DFT results

1. Ga₂Cd₃Te₆ in No. 5: Boltzmann equation in r2SCAN wave-like tunneling fraction of the lattice thermal conductivity at 300 K from the Boltzmann transport equation with r2SCAN 2.22 %, max-to-min anisotropy ratio of the phonon thermal conductivity at 300 K from r²SCAN BTE calculations 1.23, κ_lat along the lowest-conductivity axis (T = 300 K, BTE, r²SCAN) 2.39 W/m·K, average relative linewidth ⟨Γ/ω⟩ at 300 K from the r2SCAN phonon Boltzmann equation 1.55 %, average κL (r2SCAN, 300 K) 2.6 W/m·K